Within GGA-PBEsol, trigonal rhodium gallium germanide (Rh2Ga2Ge) (space group P-3m1) (remark: without LO-TO splitting) is found to have a highest Γ-point phonon frequency of 235 cm-1.